Crystal  Symmetry  System  Functional  Remark  Result
tantalum cobalt silicide Ta4CoSi  P4/mcc, No. 124  (101) facet, 5.8 Å film  HSE06  doubtful: it includes the strain energy of another functional's geometry  γ_surf 2.97 J/m2
Ti2MoSb  P4/mmm  (110) surface, 12.0 Å film  optB88-vdW  -  DOS within ~0.2 eV of EF 0.872 states/eV per atom
cesium indium fluoride CsInF3  R-3, No. 148  -  GGA-PBEsol  -  lattice parameter along the a axis 6.645 Å; unit-cell edge length c 16.00 Å
Al2CuPd2Y3Mg  Amm2, No. 38  (110) facet, 5.7 Å film  HSEsol  -  theoretical bandgap 0.00 eV